DFT results

Q: What does rev-vdW-DF2 give for HI adsorbed on Si-terminated NiSi2(111) precovered with 6.9 I per nm² (1.15 nm² cell) (remark: an adsorbed state may be short-lived)?
A: The I–H bond length in the adsorbate is 1.64 Å.